B₂₃C₁₈N₂₃ (space group Cm, monoclinic), (101̄) facet; DFT-r2SCAN; surface energy per unit area 0.60 J m-2
WFeSi (space group F4̄3m, cubic), (331) facet, no spin; DFT-r2SCAN (remark: may be polar); surface energy per unit area 3.26 J m-2
Na₂TaNbTe₄ (space group P6̄m2, hexagonal), (101̄2) facet; r²SCAN+rVV10 (remark: may be polar); surface energy per unit area 0.60 J m-2
LaRu₃B₂ (space group P6/mmm, hexagonal), (303̄1) facet; DFT-r2SCAN; surface energy per unit area 1.97 J m-2
K₃SeF (space group Pnma, orthorhombic), (001) facet; DFT-r2SCAN; surface energy per unit area 0.28 J m-2
Cs4Pr6OsI13 (space group C2/m), (110) surface; r²SCAN+rVV10; surface energy per unit area 0.16 J m-2
ReMnB₄ (space group Pmma, orthorhombic), (011) facet; DFT-r2SCAN; surface energy per unit area 3.06 J m-2
(C3AsN3BrF7)(C3AsN3F8)3 (space group P1), (-111) surface; r²SCAN+rVV10; surface energy per unit area 0.14 J m-2
indium nitride (space group F4̄3m, cubic), (110) facet; r²SCAN+rVV10; surface energy per unit area 1.73 J m-2
Zr₃WRe₅ (space group Cmcm, orthorhombic), (100) facet; DFT-r2SCAN; surface energy per unit area 3.00 J m-2
GdRh₃ (space group R3̄m, rhombohedral), (112̄6) facet; DFT-r2SCAN; surface energy per unit area 1.93 J m-2
dizirconium silicide (space group I4/mcm, tetragonal), (332) facet; DFT-r2SCAN; surface energy per unit area 2.14 J m-2
Tl₂In₂SeS₃ (space group Fmm2, orthorhombic), (001) facet; r²SCAN+rVV10; surface energy per unit area 0.30 J m-2
YHf2Re6 (space group Cmcm), (112) surface; DFT-r2SCAN; surface energy per unit area 2.92 J m-2
GdCd7Zn8AsTe7Se8 (space group Cm), (11-3) surface; r²SCAN+rVV10; surface energy per unit area 0.49 J m-2
Ni8In3GaTaTe8 (space group P63/mmc), (0001) surface, no spin; r²SCAN+rVV10; surface energy per unit area 0.91 J m-2